{"compound": "monoclinic ordered Ta₀.₅Nb₁.₅O₅", "space_group": "#6", "method": "HSE06", "remark": "doubtful: it includes the strain energy of another functional's geometry", "energy of mixing from Ta2O5 and Nb2O5 in the Pbam structure [meV/atom]": 0.885}